Simulation summary

trigonal Ta3Nb3V2N8 (P3m1), -1% uniaxial deformation along [11-20] by r²SCAN → unit-cell edge length c 22.60 angstrom, calculated density 10.47 g/cm3, nearest-neighbor distance averaged over all atoms 2.172 angstrom, min. Nb–1NN distance 2.207 angstrom, longest Nb bond length in the first coordination shell 2.227 angstrom, average lateral strain 0.207 %